Computed values

crystal  case  theory  remark  thermodynamic threshold energy at 0 K [eV]
gas-phase dissociative attachment (e + SiH3OO → SiH3 + O2⁻)  parent molecule: silylperoxyl radical  PBE0-D3(BJ)//ωB97X-D3(BJ)  not checked against measurements  1.60